Calculated properties

r²SCAN gives orthorhombic Be7Se2I10 (C222, orthorhombic) a D_calc of 4.61 g/cm3, an energy above the convex hull of competing phases of 53 meV atom⁻¹ and a cohesive energy of the solid of 3.00 eV per atom.
r2SCAN+rVV10 gives orthorhombic BaGa2Te4 (Cccm, orthorhombic) a D_calc of 5.35 g/cm3 and a cohesive energy of the solid of 3.55 eV per atom.